First-principles data

Task: estimate the HISS result for a neutral Y-on-Sc antisite defect (YSc) in cubic Pd2ScY (space group Fm-3m) (32 atoms per supercell).
Answer: D(E) averaged from about 0.4 eV below to about 0.4 eV above EF 0.483 states/eV per atom

Task: estimate the HSE06 hybrid DFT result for the neutral Ga vacancy (VGa) in hexagonal GaZnIr (space group P-62m) (27 atoms per supercell).
Answer: D(E) averaged from about 0.4 eV below to about 0.4 eV above EF 0.290 states/eV per atom

Task: estimate the rev-vdW-DF2 result for a Zn dopant on a Ni site (ZnNi) in cubic Sn2NiLa6 (space group Fm-3m) (1 out of 4).
Answer: D(E) averaged from about 0.4 eV below to about 0.4 eV above EF 0.991 states/eV per atom

Task: estimate the r2SCAN meta-GGA result for hexagonal ruthenium monoboride (space group P-6m2).
Answer: D(E) averaged from about 0.4 eV below to about 0.4 eV above EF 0.283 states/eV per atom

Task: estimate the MS0 result for IrGe4 (space group P3121).
Answer: D(E) averaged from about 0.4 eV below to about 0.4 eV above EF 0.229 states/eV per atom

Q: What does WC give for a Cd dopant on a Pt site (CdPt) in cubic In2Pt (space group Fm-3m) (25% Cd-doped)?
A: The D(E) averaged from about 0.4 eV below to about 0.4 eV above EF is 0.387 states/eV per atom.

Q: What does vdW-DF give for monoclinic Cu2Ag5 (space group C2/m)?
A: The D(E) averaged from about 0.4 eV below to about 0.4 eV above EF is 0.255 states/eV per atom.

Q: What does BEEF-vdW give for a neutral Hf interstitial (Hf_i) in tetragonal AlInZrHf (space group P4mm) (32 atoms per supercell)?
A: The D(E) averaged from about 0.4 eV below to about 0.4 eV above EF is 0.690 states/eV per atom.

Q: What does r2SCAN meta-GGA give for a Fe dopant on a Nb site (FeNb) in cubic niobium monoxide (space group Pm-3m) (1 out of 12)?
A: The D(E) averaged from about 0.4 eV below to about 0.4 eV above EF is 0.377 states/eV per atom, the near-EF spin polarization is 3.53 %, the total spin moment ms of the cell is 3.168 Bohr magnetons and the maximum local spin moment is 3.158 Bohr magnetons.

Q: What does SCAN give for Cr substituting for W in W2B (space group I4/mcm) (1 in 16)?
A: The D(E) averaged from about 0.4 eV below to about 0.4 eV above EF is 0.519 states/eV per atom.

Q: What does TM give for rhombohedral NiRhTi2Sb2 (space group R3m)?
A: The D(E) averaged from about 0.4 eV below to about 0.4 eV above EF is 0.849 states/eV per atom.

Task: estimate the DFT (PBEsol) result for monoclinic Mn3Ti2Te4 (space group Cm) (remark: doubtful).
Answer: D(E) averaged from about 0.4 eV below to about 0.4 eV above EF 0.748 states/eV per atom, near-EF spin polarization -2.35 %, maximum local spin moment 2.949 Bohr magnetons and excess enthalpy over a mechanical mixture of I4/m Ti5Te4 and I4/m Mn5Te4 -0.427 meV atom⁻¹

Q: What does HSE06 hybrid DFT give for a Hf dopant on a Ta site (HfTa) (site 2 of 2) in tetragonal ordered Ta0.625Nb0.375C (space group P4/mmm) (1 out of 10)?
A: The D(E) averaged from about 0.4 eV below to about 0.4 eV above EF is 0.269 states/eV per atom.

Task: estimate the r2SCAN meta-GGA result for a Co dopant on a Pd site (CoPd) (site 1 of 4) in tetragonal ZnAu2Pd9 (space group P4/mmm) (1 out of 18).
Answer: D(E) averaged from about 0.4 eV below to about 0.4 eV above EF 0.911 states/eV per atom, near-EF spin polarization -12.64 %, total spin moment ms of the cell 4.189 Bohr magnetons and maximum local spin moment 2.313 Bohr magnetons

Q: What does r2SCAN-L give for trigonal Mo3NbSe6Te2 (space group P3m1)?
A: The D(E) averaged from about 0.4 eV below to about 0.4 eV above EF is 0.265 states/eV per atom.

Q: What does r2SCAN+rVV10 give for neutral interstitial C (C_i) in tetragonal Pd5ScTe (space group P4/mmm) (28 atoms per supercell)?
A: The D(E) averaged from about 0.4 eV below to about 0.4 eV above EF is 0.429 states/eV per atom.